Computed values

- isolated neutral Mn–Mn diatomic system, lowest-lying state found, central collision (b = 0), energy in the centre-of-mass frame: scalar-relativistic Hartree-Fock (remark: not checked against measurements) apsis of the collision at 3 eV 2.119 angstrom, apsis of the collision at 10 eV 1.620 angstrom, apsis of the collision at 30 eV 1.213 angstrom, apsis of the collision at 100 eV 0.908 angstrom, apsis of the collision at 300 eV 0.696 angstrom, apsis of the collision at 1000 eV 0.511 angstrom